DFT results

B₄Se₃S₃ [No. 176] | HSE06 | calculated least direct gap: 2.62 eV
CsCaLuF6 [F-43m] | r2SCAN | density: 4.46 g/cm³ | energy above competing phases: 56 meV/atom | cohesive energy: 5.37 eV/atom
CoIr intermetallic [No. 123] | PBEsol | formation energy: 0.03 eV per atom
FeB₂O₃F₂ [No. 8], element: Fe | r²SCAN+U+V | mean U by linear response in r2SCAN: 6.27 eV | mean V to the ligands by linear response in r2SCAN: 0.98 eV
LiSrLa3MnO8 [Amm2] | DFT (r²SCAN) | band gap of the r2SCAN run from which G0W0 starts: 2.56 eV
molybdenum phosphide Mo₂P₃ [No. 194] | r2SCAN | formation energy: -0.60 eV per atom
rhombohedral lanthanum cobalt oxide | r²SCANh | band gap by r2SCANh: 2.08 eV; vs observed: band gap 0.3 eV
rubidium osmium arsenide Rb₂OsAs₂ [No. 72] | r2SCAN | density: 5.32 g/cm³ | energy above competing phases: 136 meV/atom | cohesive energy: 3.39 eV/atom | states at Fermi level: 0.68 per eV per atom